Q: What does HSE06 give for Hf0.5Zr0.5O2:Gd,Ti (P21/c monoclinic), Gd on 6.25% and Ti on 3.12% of cation sites, compensating vacancies on 1.56% of O sites (stress-free, Zr15Hf14Gd2TiO63 SQS supercell, one configuration) (remark: not checked against measurements)?
A: The tr(ε∞)/3 is 4.36.

Q: What does HSE06 ΔSCF on r²SCAN+rVV10 geometries give for a surface Zn atom (bonded to 3 O, and to S of the adsorbate; 0.1 Å above the adsorbate-free surface's top heavy atom; Zn-O 1.91 to 2.01 Å, Zn-adsorbate S 2.43 Å) beside reacted H2S (split into SH (on Zn) and H (on O)) on clean (10-10) surface of wurtzite ZnO (surface concentration Γ = 0.75 nm⁻²) (remark: its lab check passed, but had no case like this; its calibration, in a metal, may not carry over; other products may be lower)?
A: The binding energy Eb of the zinc 2p3/2 level with respect to the vacuum level of the surface without adsorbates (calibrated to one measured line) is 1026.35 eV.